Computed values

1. Bi2SOTe (I-4m2, tetragonal): PBEsol+D3(BJ) (remark: doubtful: it includes the strain energy of another functional's geometry) mixing energy relative to Bi2O2Te and Bi2S2Te in the I4/mmm structure 198.1 meV/atom